Co$_2$Cu$_3$ (R$\bar{3}$m), Ni at the Co position (NiCo), 25% Ni doping by PBE -> near-Fermi-level density of states (DOS, window half-width ≈ 0.4 eV) 0.860 states/eV per atom, spin polarization ratio near the Fermi energy -51.45 %, maximum local spin moment 1.643 μ_B
ordered InP$_{0.2}$Sb$_{0.8}$ (R3m), Sn at the Sb position (SnSb) (site 4 of 4), 1 out of 12 by PBEsol (remark: doubtful: it relaxed to a cell whose proportions differ from the given one's by over 8%) -> near-Fermi-level density of states (DOS, window half-width ≈ 0.4 eV) 0.134 states/eV per atom